ωB97X-D3(BJ) predicts that gaseous P(NH2)(OtBu)2⁺ (doublet, cation of: aminobis(tert-butoxy)phosphine) has a P-N distance of 1.631 Å, a P-O distance (center to ligand) of 1.545 Å, a smallest N-P-O angle of 104 degrees, a largest N-P-O angle of 109 degrees and a O-P-O angle of 113 degrees.